Computed values

[LAK on r2SCAN geometries] Ga2O3 with an amorphous structure, Ga atom (bonded to 6 O at 1.90 to 2.26 Å), defect-free quenched configuration #6 (remark: such values missed their lab check; a learned potential made the glass): C_Q(⁷¹Ga) = -16.3 MHz
[LAK on r2SCAN geometries] amorphous 3:1:1 indium-gallium-zinc oxide, O atom (bonded to 3 In; 3.69 Å from the defect) at interstitial H (charge -1; as a hydroxyl; nearest metals Zn at 2.4 Å, Zn at 2.7 Å, In at 2.7 Å, In at 2.9 Å and In at 2.9 Å) (remark: such values missed their lab check; a learned potential made the glass; metals trap two of the electrons, and in HSE06 such forms are almost never as stable as charge +1; includes a lasting rearrangement of the glass; the sign means little, as η is near 1): ¹⁷O QCC (C_Q) = 4.37 MHz
[r2SCAN with semicore states] amorphous In-Ga-O with In:Ga = 2:1, Ga atom (bonded to 5 O at 1.85 to 2.29 Å), defect-free quenched configuration #4 (remark: such values missed their lab check; a learned potential made the glass): C_Q(⁷¹Ga) = 21.4 MHz
[HSE06 on r2SCAN geometries] amorphous 3:2:1 indium-gallium-zinc oxide, Zn atom (bonded to 5 O; 2.90 Å from the defect) at an O vacancy holding one H (charge -1; as H on metal; the missing O was bonded to 2 In, 1 Ga and 1 Zn; nearest metals Ga at 1.6 Å, In at 2.1 Å, In at 2.2 Å, Zn at 2.9 Å and Zn at 3.0 Å) (remark: such values missed their lab check; a learned potential made the glass; it may ionize in a larger cell; metals trap two of the electrons, and in HSE06 such forms are almost never as stable as charge +1): nuclear quadrupole coupling constant C_Q of ⁶⁷Zn = 30.6 MHz
[harmonic transition-state theory on RPBE//rev-vdW-DF2] dissociation of adsorbed N2H4 into 2 adsorbed NH2 on Pt(111) (remark: only an estimate, as no saddle converged): base-10 logarithm of the forward reaction rate constant in s⁻¹ at 200 °C = 4.9, base-10 logarithm of the forward reaction rate constant in s⁻¹ at 300 °C = 6.2, base-10 logarithm of the forward reaction rate constant in s⁻¹ at 400 °C = 7.1, log10(k_rev/s⁻¹) at 300 °C, per site at unit coverages = 3.8, log10 γ at 300 °C, γ = reaction probability per gas-surface collision = -4.1
[a mean-field microkinetic model on optB88-vdW//rev-vdW-DF2 (worse than guessing on published processes)] thermal ALD of NiSi on Ni/Si-terminated NiSi(010) (axes b < a < c) from Ni(EtCp)2, then Si2H6, doses: 10 Pa for 2 s then 100 Pa for 10 s, with 5 s purges (remark: this model missed its lab check; growth from the precursor alone may be false; the model has no sink for the precursor's carbon, so any that stays limits growth; no growth of NiSi, with solid C favoured; that may be false, as this functional puts deposition too far uphill): net growth per cycle of nickel at a deposition temperature of 300 °C = 0.074 atoms/nm², net growth per cycle of silicon at a deposition temperature of 300 °C = 0.15 atoms/nm²
[rev-vdW-DF2] elementary step Rh(CH2CHCH)* + * → Rh* + CH2CHCH* on Rh(100) (remark: this method puts whole depositions too far uphill): energy of reaction with all species adsorbed separately = -0.10 eV
[r2SCAN ΔSCF on r2SCAN+rVV10 geometries] fluorinated (-111) face of monoclinic-phase HfO2 carrying 18.3 fluorine atoms per square nanometer, O atom (bonded to O and 3 Hf of the surface) of adsorbed atomic O, coverage = 0.76/nm2 (remark: not checked against measurements; the surface is metastable, as it has a lower form; a bond of the surface opens; less sure, as electrons probably drifted into a level that the hole pulls down): O 1s XPS peak shift in binding energy, referenced to O with 2 bonded H neighbours in H2O vapour = 0.47 eV, final-state effect on the O 1s core-electron binding energy shift from O bonded to 2 H in gaseous H2O = -4.23 eV
[r2SCAN+rVV10] H-terminated Ge(100)-(2×1), one H per dimer atom, etch step (*Ge)2(*GeH)GeCl + Cl(g) → (*Ge)2GeCl2 + *GeH• (Cl• breaking the Ge-Ge dimer bond), A = 1.28 nm² per surface cell: new Ge–Cl bond length in the product = 2.19 angstrom
[ωB97X-D3(BJ)] gas-phase abstraction Sc(Me-amd)3 + H → Sc(CH3NC(CH2)NCH3)(Me-amd)2 + H2, Me-amd: N,N'-dimethylacetamidinate: Hirshfeld charge of Sc in the first product = 0.52 e, new H-H bond length (product 2) = 0.76 angstrom, MBO of the newly formed H–H bond in the second product = 1.00
[r2SCAN ΔSCF] amorphous 2:3:1 indium-gallium-zinc oxide, Ga atom (neighbours O at 1.82, 1.82, 1.82 and 1.91 Å; nearest metal Zn at 3.04 Å; 2.25 Å from the defect) at an O vacancy (charge +2; the missing O was bonded to 2 In, 1 Ga and 1 Zn; nearest metals In at 2.1 Å, Ga at 2.2 Å, In at 2.3 Å, Zn at 2.6 Å and In at 3.2 Å) (remark: not checked against measurements; a learned potential made the glass; without the cell's charged background, about 0.2 eV higher per unit of positive charge): core-electron binding energy shift ΔCEBE of Ga 2p from the Ga mean in the defect-free film = 0.12 eV
[r2SCAN meta-GGA] TiB2 (P6/mmm, no. 191), interstitial iridium (Ir_i) diffusion: net Bader charge of the Ir atom in the transition state = -1.05 e, transition-state iridium magnetic moment = 0 Bohr magnetons, saddle-point relaxation volume = 26.7 Å3, shortest Ir-B interatomic distance at the saddle point = 1.96 angstrom, shortest Ir-Ti interatomic distance at the saddle point = 2.10 angstrom
[RPBE//r2SCAN+rVV10] F-covered W(100) at a coverage of 30.0 F atoms/nm², starting from the clean surface, reaction F(g) → F(surface), A = 0.80 nm² per surface cell (remark: r2SCAN+rVV10 missed its lab check; a rebuilt layer, which a real surface needn't reach; r2SCAN+rVV10's magnetism here may be an artefact): average reaction energy from zero to this coverage = -4.26 eV
[a mean-field microkinetic model on rev-vdW-DF2 (worse than guessing on published processes)] (EtCp)Ir(CHD)/NH3 thermal ALD process for Ir on Ir(211), doses: 10 Pa for 2 s then 100 Pa for 10 s, with 5 s purges, chd: 1,3-cyclohexadiene (remark: this model missed its lab check; every site acts as a step edge in the model; the precursor already loosens a ligand as it lands; the model has no sink for the precursor's carbon, so any that stays limits growth; by-products leave only because the model's crowding weakens their binding; self-limited growth): net growth per cycle of iridium at a deposition temperature of 400 °C = 4.0 atoms/nm²
[HSE06 (partly with r2SCAN force constants) + T-matrix] bixbyite In2O3 (Ia-3), B on In's site, C2-symmetric In site, charge +3, 1 unpaired electron, B relaxed off the site (remark: not checked against measurements; the defect's scattering is probably a little low; a charged defect's resonance can depend on the cell's size; leaves out scattering by the defect's spin or reorientation): lowest resonance frequency of phonon scattering from scattering phase shifts, sharp and broad resonances alike = 2.5 THz
[RPBE on rescaled r2SCAN geometries] HfN (Fm-3m), free-standing 0.65 nm thick (111) film, 5 atomic layers, both faces Hf-terminated: electronic density of states at the Fermi energy, N(EF) = 0.678 states/(eV atom)
[GGA-PBEsol] TiAl (P4/mmm, no. 123), L1_0 structure, uniaxial compression along [110], other stresses relaxed: true stress in compression at 0.8% strain = 1.27 GPa, true stress in compression at 2% strain = 3.32 GPa, true stress in compression at 4% strain = 7.23 GPa, true stress in compression at 6% strain = 11.8 GPa, true stress in compression at 8% strain = 16.8 GPa, true stress in compression at 10% strain = 22.2 GPa
[HSE06-D3(BJ)//r2SCAN+rVV10] bare α-MoO3(010), ligand transfer O* + PF5 → O-PF4* + F*, which hands F to a top Mo atom (originally bonded to 6 O), 1.29 nm² cell (remark: not checked against measurements; the slab may be too thin): energy of adsorption before the reaction step (negative if bound) = -0.25 eV
[ωB97M-V/C-PCM//B3LYP-D4] the aqueous cleavage of the Si-H bond of Si(SiH3)(SnH3)(OH)-H (a cluster model of SiGeSn) by HF2⁻, 3 further explicit waters, etchant at 1 mol/L, associative path (remark: this method missed its lab check): relative Gibbs energy of the pre-reactive complex (25 °C, separated reactants as zero) = 23.4 kJ mol⁻¹, first transition-state free energy referenced to the reactants at infinite separation (silicon–fluorine bond formation, 25 °C) = 58.7 kJ mol⁻¹, Gibbs free energy change for forming the intermediate adduct from the separated reactants at 25 °C = 10.5 kJ mol⁻¹, G(TS2) − G(separated reactants) for the Si–H bond-breaking and H-transfer step at 25 °C = 53.1 kJ mol⁻¹, free energy of the product complex with respect to the isolated reactants at 25 °C = -57.5 kJ mol⁻¹
[RPBE on r2SCAN geometries] Ti2N (P4_2/mnm, no. 136), titanium-site bismuth, element-rich limits at μi = μi(pure element) or where a vacancy formation energy reaches zero, other compounds neglected (remark: not checked against measurements): heat of solution of bulk bismuth at the Ti-rich limit = 5.27 eV, heat of solution of bulk bismuth at the N-rich limit = 3.49 eV
[self-consistent HSE06 on r2SCAN+rVV10 geometries] IrAl(001)/BaTiO3(001)/IrAl(001) capacitor (P4mm film, Ir-terminated electrodes) under short-circuit boundary conditions, TiO2-terminated film of 17 cation planes, IrAl electrodes (CsCl structure) coherently strained to the film, sharp interfaces, monodomain (remark: not checked against measurements; the electrode is strained by up to 6.2%; carriers spilled into the film in r2SCAN+rVV10, so barriers and fields reflect a pinned band edge, not the interface; a hybrid is unreliable in the metal): normal component of the electric field within the film (negative if directed against the polarisation) = -2.8 MV/cm
[G0W0@ωB97X-D3(BJ)//ωB97X-D3(BJ)] gaseous MoO2Cl2(NHMe2), name: dichloro(dimethylamine)dioxomolybdenum (remark: not checked against measurements): BE of occupied level 19 (levels counted from the highest, degeneracies grouped) = 24.1 eV, BE of occupied level 20 (levels counted from the highest, degeneracies grouped) = 24.4 eV, BE of occupied level 21 (levels counted from the highest, degeneracies grouped) = 28.3 eV, BE of occupied level 22 (levels counted from the highest, degeneracies grouped) = 30.0 eV
[r2SCAN molecular dynamics] AlSb (F-43m, no. 216), struck Sb lattice atom, struck atom bonded to 4 Al, 14.3 eV transferred, single event, 144 atoms per cell, 0 K, initial momentum along [1 0.08 0.09], 55° off the direction to a bonded atom, Al lying 4.9 Å downrange at a lateral offset of 1.6 Å: E_pot(t = 861.98 fs) − E_pot(perfect crystal) = 9.26 eV
[r2SCAN+rVV10] hydroxylated wurtzite ZnO(0001), with 5.6 bridging OH per nm², F atom (in ClF2; bonded to Cl; accepting an H bond from O) of reacted ClF3 (split into ClF2 (on O and Zn) and F (on Zn)), coverage 0.92 per nm² (remark: the slab has an unscreened polarization field; other products may be lower): fluorine–chlorine bond length = 1.82 angstrom, H···A distance as acceptor A in O–H···A = 1.75 angstrom, height above the topmost non-hydrogen atom of the adsorbate-free surface = 1.8 angstrom